Simulation summary

| Formula | Symmetry | Case | Theory | Remark | Result | experiment |
|---|---|---|---|---|---|---|
| Rb5CuSe3 | P-62m | +3% biaxial strain in the (11-20) plane | r²SCAN | without LO-TO splitting | highest optical phonon frequency at Γ 180 cm^-1 | - |
| Zr4LiAlC2 | P-6m2 | - | PET-OMat-S (machine-learned potential) | - | incompressibility 66 GPa | - |
| Ta-W-Ru-Co compound TaWRu3Co3 | #99 | +1.5% biaxial strain in the (001) plane | PET-MAD-S 1.6 (machine-learned potential) | - | E_strained − E_unstrained 6.415 meV atom⁻¹; average in-plane stress (tensile positive) 5.023 GPa | - |
| SnPbGe3SiN8 | #6 | - | PET-OMat-S (machine-learned potential) | - | enthalpy of formation 0.08 eV/atom | - |
| rubidium nickel trichloride | #194 | -2.25% biaxial strain in the (0001) plane | r²SCAN | doubtful | orientationally averaged effective hole mass (harmonic average) 1.309 m₀ | - |
| In4PAs2Sb | #8 | - | PET-OMAD-S (machine-learned potential) | - | minimum optical phonon frequency ω_min at the Γ point (imaginary modes negative) 36.98 cm^-1 | - |
| InAl3O6 | R3 | -1.5% biaxial strain in the (11-20) plane | HSE06@PBE | - | calculated bandgap 5.50 eV | - |
| carborundum | #164 | - | GGA-PBE | - | calculated density 3.047 g/cc; ⟨dNN⟩ 1.770 Å; a-axis lattice constant 2.786 Å; unit cell dimension c 19.50 Å; ⟨dNN⟩ (C site, 4-fold coordination) 1.735 Å | SiC (α (2H), P63mc): density 3.18 g/cm³ (single crystal, whiskers) |